Simulation summary

compound  case  method  remark  distance of its centre of mass from the sheet's mid-plane [Å]  lateral distance of its centre of mass from the defect's centre [Å]  Bader charge of the molecule's atoms together [e]  shortest distance from the molecule's Cl to the sheet's Mo [Å]  shortest distance from the molecule's H to the sheet's Mo [Å]  Cl-H distance between the molecule's formerly bonded atoms [Å]
single HCl on free-standing 1L 1H-MoS<sub>2</sub> (one molecule) with one Mo and all six of its S neighbours missing  split apart and chemisorbed  r2SCAN+rVV10  one such state, which may not be the lowest  1.01  1.19  -0.98  2.36  1.86  3.206